Simulation summary

1. tetragonal SrHg$_{2}$In$_{2}$ [I4/mmm, No. 139]: r2SCAN Fermi-surface variation of the superconducting energy gap Δ calculated with r2SCAN 27 %, coherence length ξ of the defect-free superconductor calculated with the r2SCAN functional 834 nm, London magnetic penetration depth of the defect-free crystal from r2SCAN 43 nm, λ⟨ω²⟩ (r2SCAN) 41 meV², r2SCAN logarithmically averaged phonon energy ħω_log 5.8 meV
2. rhombohedral Hf$_{2}$CN [R$\bar{3}$m, No. 166]: r2SCAN Fermi-surface variation of the superconducting energy gap Δ calculated with r2SCAN 31 %, coherence length ξ of the defect-free superconductor calculated with the r2SCAN functional 696 nm, London magnetic penetration depth of the defect-free crystal from r2SCAN 34 nm, λ⟨ω²⟩ (r2SCAN) 996 meV², r2SCAN logarithmically averaged phonon energy ħω_log 32.4 meV
3. rhombohedral YScS$_{2}$ [R$\bar{3}$m, No. 166]: r2SCAN Fermi-surface variation of the superconducting energy gap Δ calculated with r2SCAN 50 %, coherence length ξ of the defect-free superconductor calculated with the r2SCAN functional 96 nm, London magnetic penetration depth of the defect-free crystal from r2SCAN 43 nm, λ⟨ω²⟩ (r2SCAN) 270 meV², r2SCAN logarithmically averaged phonon energy ħω_log 15.4 meV
4. TbSc4S5 [C2/m]: r2SCAN Fermi-surface variation of the superconducting energy gap Δ calculated with r2SCAN 51 %, coherence length ξ of the defect-free superconductor calculated with the r2SCAN functional 67 nm, London magnetic penetration depth of the defect-free crystal from r2SCAN 48 nm, λ⟨ω²⟩ (r2SCAN) 293 meV², r2SCAN logarithmically averaged phonon energy ħω_log 15.2 meV